Formula	Symmetry	System	Theory	Extinction ratio of the wire-grid polarizer at 205 nm [dB]	Transmittance of the wire-grid polarizer at 205 nm [%]
Cu3Au7 intermetallic	P4/mmm	gap: HSE06, wavelength: 205, period: 100, width: 30, height: 150	Meep, on PBEsol	20.4	31